Calculated properties

With rev-vdW-DF2, we obtain for ordered W0.5Mo0.5O3 (Pm, monoclinic) ((001) in-plane biaxial strain of -1%) a longest distance from Mo to its first shell of neighbours of 2.063 Å and a strain normal to the (001) plane of 1.670 %. With PBE, we obtain for W5Mo2 (C2/m) (-1.6% biaxial strain in the (010) plane) a longest distance from Mo to its first shell of neighbours of 2.764 Å and a strain normal to the (010) plane of 1.470 %. Calculations on NbW2Mo3 (Cmm2, orthorhombic) with r2SCAN yield a longest distance from Mo to its first shell of neighbours of 3.230 Å. Calculations on ordered W0.25Mo0.75S2 (Pmm2, orthorhombic) ((010) in-plane biaxial strain of +3%) with r2SCAN+rVV10 yield a longest distance from Mo to its first shell of neighbours of 2.439 Å and a strain normal to the (010) plane of -1.204 %. With r2SCAN, we obtain for Ta2WMoP4 (Pmm2) a longest distance from Mo to its first shell of neighbours of 2.467 Å. Calculations on ordered W0.5Mo0.5 (Ama2, orthorhombic) ((010) in-plane biaxial strain of +1.2%) with PBEsol yield a longest distance from Mo to its first shell of neighbours of 3.113 Å and a strain normal to the (010) plane of -1.117 %. Calculations on Ti5MoN6 (C2/m, monoclinic) (uniaxial strain ∥ [001]: -3.6%) with r2SCAN yield a longest distance from Mo to its first shell of neighbours of 2.167 Å and a mean transverse strain of 0.985 %. With PBE, we obtain for Ti2MoFe (P2/m) (-1% uniaxial strain along [001]) a longest distance from Mo to its first shell of neighbours of 3.098 Å and a mean transverse strain of 0.316 %.